Computed values

crystal & symmetry & system & theory & remark & result & measured \\
\hline
lithium metathioborate & P3m1 & +2% uniaxial strain parallel to [0001] & DFT (PBEsol) & - & mean electron effective mass 0.39 m_e & - \\
ScFeBC & P4mm & - & PW91 & - & calculated band gap 0.0 eV & - \\
GaB$_{5}$N$_{3}$P$_{3}$ & P3m1 & at p = 4.5 GPa & r2SCAN+D3(BJ) & - & volume 9 Å³/atom & - \\
InAlN$_{2}$ & P3m1 & under biaxial strain of -0.5% in the (0001) plane & RPBE+D3 & - & mean electron effective mass 0.16 m_e & - \\
Mg$_{2}$InN & Cmcm & - & PET-MAD-S 1.6 (machine-learned potential) & - & lowest optical phonon at the zone centre (negative if imaginary) 25.77 cm⁻¹ & - \\
Cs$_{3}$NbO$_{8}$ & I$\bar{4}$2m & - & r2SCAN meta-GGA & doubtful: it includes the strain energy of another functional's geometry & formation energy -1.6 eV/atom & - \\
FeMnSSe & R3m & - & MACE-MPA-0 (machine-learned potential) & - & volume 17 Å³/atom & - \\
cubic barium zirconium oxide & Pm$\bar{3}$m & +1.6% uniaxial strain parallel to [111] & DFT-LDA & - & static dielectric constant 58 & unstrained BaZrO3 (Pm-3m): static permittivity = 43 (ceramic, at 1 MHz) \\